Calculated properties

the gas-phase dissociative ionization e⁻ + AlCl2(dmp) → AlCl(dmp)⁺ + Cl + 2 e⁻, dmp: 3-dimethylaminopropyl
functional: B2GP-PLYP-D3(BJ)//ωB97X-D3(BJ)
remark: not checked against measurements
thermodynamic threshold (T = 0 K): 10.60 eV

isolated Ca atom dissolved in bond-switching-generated amorphous SiO2 of standard density, charge state q = +2, lowest-energy site per supercell, averaged over supercells
functional: DFT (r2SCAN)
remark: the glass is a bond-switching model
Q_B(Ca): 1.71 e
net spin moment: 0 μ_B

Ru(cod)(CO)3/NH3 thermal ALD of Ru on Ru(0001) with an additional H2 step after each NH3 pulse, doses: 10 Pa for 2 s then 100 Pa for 10 s then 100 Pa for 10 s, with 5 s purges, cod: 1,5-cyclooctadiene
functional: a mean-field microkinetic model on r²SCAN+rVV10//rev-vdW-DF2 (worse than guessing on published processes)
remark: this model missed its lab check; the model has no sink for the precursor's carbon, so any that stays limits growth; self-limited growth, with solid C favoured
net growth per cycle (GPC) of Ru at 400 °C: 1.1 atoms/nm²

interstitial H near the interface of Al2O3 on 4H-SiC(0001), 4.8 Å into the 4H-SiC from interface 2, the C face, (000-1), of 4H-SiC against Al2O3, bonded to 1 C + 1 Si at charge +1, bonded to 3 Si at charge -1
functional: hybrid DFT (HSE06)
remark: one site in one model; this method missed its lab check
A_iso(1H) of the atom with the highest spin population, q = 0: 1036.8 MHz

gas-phase reaction Co(dmae)2 → Co(dmae) + dmae, dmae: 2-dimethylaminoethoxo
functional: a collision-limit estimate on ωB97M-V//PBE0-D3(BJ)
remark: not checked against measurements
upper-bound log10 k(p→∞) at 200 °C, with k in s⁻¹: -29.6
upper-bound log10 k(p→∞) at 300 °C, with k in s⁻¹: -20.5
upper-bound log10 k(p→∞) at 400 °C, with k in s⁻¹: -14.1

gas-phase dissociative ionization e⁻ + As(SiMe3)Cl2 → AsCl2 + SiMe3⁺ + 2 e⁻
functional: ωB97M-V//ωB97X-D3(BJ)
remark: not checked against measurements
thermodynamic threshold (T = 0 K): 8.85 eV

Rh + Os system (two neutral atoms in free space), pair energy minus the sum of the isolated-atom energies, lowest state found
functional: scalar-relativistic ωB97M-V
remark: not checked against measurements
interatomic potential at 0.9 Å: 399.7 eV
interatomic potential at 1 Å: 238.7 eV

otherwise clean Si0.5Ge0.5(001)-2×1, strained to the lattice of Si (−2.0%), reaction Cl* + H* → HCl(g) (recombinative desorption) at the two atoms of one dimer (Ge-Cl and Ge-H), 2.36 nm² cell
functional: transition-state theory on rev-vdW-DF2//r²SCAN+rVV10
remark: r2SCAN+rVV10 missed its lab check on barriers; one random arrangement of the alloy; the products lie above the transition state; the reference surface relaxed to a lower form
log10 k (k in s⁻¹) at 400 °C: 2.4
log10 k (k in s⁻¹) at 600 °C: 4.9
log10 k (k in s⁻¹) at 800 °C: 6.5
log10 k (k in s⁻¹) at 1000 °C: 7.5

cubic Ag (space group Fm-3m), unsupported (111) film with a thickness of 1.9 nm, made, 8 monolayers
functional: RPBE on rescaled r²SCAN geometries
remark: this method missed its lab check on elements' work functions
work function Φ: 4.18 eV

dissociation of adsorbed MoO2(NH)Cl2 into adsorbed MoO2(NH)Cl and Cl on Mo/N-terminated β-Mo2N(001)
functional: RPBE//rev-vdW-DF2
remark: this method puts whole depositions too far uphill; the program warned about an electronic state
reaction energy with each species adsorbed separately: -0.91 eV

In-Ga-Zn oxide (amorphous, 1:1:2 metal atomic ratio), O atom (bonded to 1 In, 1 Ga and 1 Zn; 3.04 Å from the defect) at an O vacancy holding one H (charge -1; as H on metal; the missing O was bonded to 1 In and 2 Zn; nearest metals Zn at 1.9 Å, Zn at 2.3 Å, Zn at 2.9 Å, In at 2.9 Å and Zn at 3.3 Å)
functional: DFT (r2SCAN)
remark: not checked against measurements; a learned potential made the glass; it may ionize in a larger cell; metals trap two of the electrons, and in HSE06 such forms are almost never as stable as charge +1; includes a lasting rearrangement of the glass; without the cell's charged background, about 0.2 eV higher per unit of positive charge; with the core hole its sign may differ
O 1s binding energy shift in the initial-state approximation, relative to the O mean in the pristine film: -0.23 eV
initial-state oxygen 1s core-electron binding energy minus that of the same atom without the defect: -0.03 eV

amorphous Al2O3 with 7.2×10¹⁴ OH/cm², reaction O-[C4H12NSi]* + Ru(EtCp)2 → O-Ru(EtCp)* + [C4H12NSi]EtCp (Ru(EtCp)2 = bis(ethylcyclopentadienyl)ruthenium) at a full inhibitor layer of bis(dimethylamino)dimethylsilane (bound by SiMe2(NMe2)2 + H* → SiC4H12N* + C2H7N; 1.8 per nm²), surface cell area 1.11 nm²
functional: optB88-vdW//r²SCAN+rVV10
remark: not checked against measurements; from a constrained structure, not a true saddle; one patch of a glass that a learned potential made; the slab has a lower form
ΔE_TS (vs. separated reactants): 5.01 eV
reaction barrier from the adsorbed state: 5.97 eV

Si(100)-(2×1), with one OH and one H on each dimer, and every OH on the same side of the row, then modified (OH replaced by Cl: 3.4 per nm²), recoil ejection of Cl from the surface, kick along the outward normal to the Cl atom, which has 1 Cl-Si bond to the surface and is outermost, 1.18 nm² cell at 0 K, one trajectory after a recoil of 5.035 eV
functional: r²SCAN molecular dynamics
peak retarding force on the recoiling chlorine atom: 2.64 eV/Å
vertical rise Δz of Cl at maximum force: 0.60 Å
polar ejection angle θ as the Cl clears the surface: 20 degrees
lateral KE of the ejected Cl as it comes clear: 0.06 eV
slab kinetic energy as the Cl atom clears the surface: 0.35 eV
greatest atomic displacement in the substrate at the instant the recoiling Cl escapes: 0.26 Å

amorphous TiO2 with 4.1×10¹⁴ OH/cm², reaction O-H* + HfCp2Me2 → O-Hf(C5H5)2Me* + CH4 (HfCp2Me2 = bis(cyclopentadienyl)dimethylhafnium), surface cell area 1.46 nm²
functional: r²SCAN+rVV10
remark: not checked against measurements; one patch of a glass that a learned potential made
reaction energy from the separated reactants to the adsorbed products: -3.10 eV
reaction energy from the separated reactants to the separated products: -2.82 eV
gaseous product desorption energy: 0.27 eV

dissociative electron attachment to gas-phase In(SiH3)3 forming SiH3⁻ and In(SiH3)2
functional: r²SCAN-D4//ωB97X-D3(BJ)
remark: not checked against measurements
thermodynamic threshold (T = 0 K): 1.13 eV

InMe2Cl adsorbed on bare Cu(111), coverage 1.14 per nm², reacted: split into InCH3 (on Cu), CH3 (on Cu) and Cl (on Cu), 1 In-C and 1 In-Cl bonds opened
functional: vdW-DF2
closest bonding distance of adsorbate C to surface Cu: 2.04 Å